elemental silicon (Si), substitutional Tl dopant (Tl_Si), charge 0, spin 1/2, about C3v symmetry, nucleus: Si with 4 Si at 2.35 to 2.36 Å, 6.14 Å from the atom with the most spin, mean of 3 alike
functional: r²SCAN on HSE06 geometries
remark: probably depends on the cell's size
∫(ρ↑ − ρ↓) dV over the atom's Voronoi cell: 0.021 electrons

quartz (silicon(IV) oxide) (space group P3₂21), Ge–P complex (Ge_Si–P_Si), charge 0, spin 1/2, about C1 symmetry, nucleus: Si with 4 O at 1.60 to 1.62 Å, 3.19 Å from the atom with the most spin
functional: HSE06
remark: this charge is never the stable one
∫(ρ↑ − ρ↓) dV over the atom's Voronoi cell: 0.007 electrons
local s-channel spin population (PAW-sphere projection): 0.003 electrons
local p-channel spin population (PAW-sphere projection): 0.004 electrons
d contribution to the site's PAW-sphere spin magnetisation: 0.001 electrons

monoclinic hafnium dioxide, Hf interstitial (Hfᵢ), charge -1, spin 1/2, about C1 symmetry, nucleus: Hf with 7 O at 2.04 to 2.25 Å, 5.16 Å from the atom with the most spin
functional: r²SCAN on HSE06 geometries
∫(ρ↑ − ρ↓) dV over the atom's Voronoi cell: 0.013 electrons

disilicon dinitride oxide (Si₂N₂O) (space group Cmc2₁), O on the N site (O_N), charge -2, spin 1/2, about C1 symmetry, nucleus: Si with 2 O at 1.66 to 1.78 Å and 2 N at 1.80 to 1.82 Å, with the most spin
functional: HSE06
remark: this charge is never the stable one
∫(ρ↑ − ρ↓) dV over the atom's Voronoi cell: 0.276 electrons
local s-channel spin population (PAW-sphere projection): 0.058 electrons
local p-channel spin population (PAW-sphere projection): 0.077 electrons
d contribution to the site's PAW-sphere spin magnetisation: 0.022 electrons

4H-SiC (space group P63mc), interstitial O, 4H polytype, charge +1, spin 1/2, about Cs symmetry, nucleus: Si with 4 C at 1.86 to 1.89 Å, 4.41 Å from the atom with the most spin, mean of 2 alike
functional: PBEsol on HSE06 geometries
∫(ρ↑ − ρ↓) dV over the atom's Voronoi cell: 0.009 electrons

β-trisilicon tetranitride (space group P6₃/m), O–O complex (O_N–Oᵢ), charge 0, spin 1/2, on the N site with 3 Si at a mean 1.73 Å, about Cs symmetry, nucleus: Si with 4 N at 1.73 to 1.77 Å, 2.49 Å from the atom with the most spin
functional: DD-PBE0 on HSE06 geometries
∫(ρ↑ − ρ↓) dV over the atom's Voronoi cell: -0.005 electrons

zinc monoxide (ZnO), Cu–vacancy complex (Cu_Zn–Vac_Zn), charge 0, spin 3/2, about C1 symmetry, nucleus: Cu with 4 O at 1.82 to 1.94 Å, part of the defect and with the most spin
functional: r²SCAN on HSE06 geometries
remark: another electronic state than HSE06's; sensitive to the k-mesh
∫(ρ↑ − ρ↓) dV over the atom's Voronoi cell: 0.899 electrons

gallium mononitride (GaN), Si on the N site (Si_N), charge 0, spin 1/2, about C1 symmetry, nucleus: Si with 4 Ga at 2.22 to 2.31 Å, part of the defect and with the most spin
functional: r²SCAN on HSE06 geometries
∫(ρ↑ − ρ↓) dV over the atom's Voronoi cell: 0.389 electrons

bixbyite indium sesquioxide (space group Ia3̄), F–N complex (F_O–N_O), charge +1, spin 1/2, about C1 symmetry, nucleus: F with 4 In at 2.28 to 2.37 Å, part of the defect, 2.72 Å from the atom with the most spin
functional: HSE06
∫(ρ↑ − ρ↓) dV over the atom's Voronoi cell: 0.014 electrons
local p-channel spin population (PAW-sphere projection): 0.009 electrons

zinc-blende InP (space group F-43m), vacancy of P, charge +2, spin 1/2, about C3v symmetry, nucleus: P with 4 In at 2.51 to 2.59 Å, 2.51 Å from the atom with the most spin, mean of 3 alike
functional: DD-PBE0 on HSE06 geometries
remark: this charge is never the stable one
∫(ρ↑ − ρ↓) dV over the atom's Voronoi cell: 0.020 electrons

carbon (C) (space group Fd3̄m), vacancy–H complex (Vac_C–Hᵢ), charge 0, spin 3/2, about C3v symmetry, nucleus: C with 1 H at 1.12 Å and 3 C at 1.52 Å, 2.73 Å from the atom with the most spin
functional: r²SCAN on HSE06 geometries
remark: a state with opposed spins is lower; not HSE06's ground state
∫(ρ↑ − ρ↓) dV over the atom's Voronoi cell: 0.115 electrons

zinc-blende SiGe (space group F-43m), Cu on Si's site, an ordered alloy, charge -2, spin 1/2, about Cs symmetry, nucleus: Cu with 4 Ge at 2.32 to 2.36 Å, part of the defect, 2.36 Å from the atom with the most spin
functional: HSE06
∫(ρ↑ − ρ↓) dV over the atom's Voronoi cell: 0.206 electrons
local s-channel spin population (PAW-sphere projection): -0.001 electrons
local p-channel spin population (PAW-sphere projection): 0.027 electrons
d contribution to the site's PAW-sphere spin magnetisation: 0.100 electrons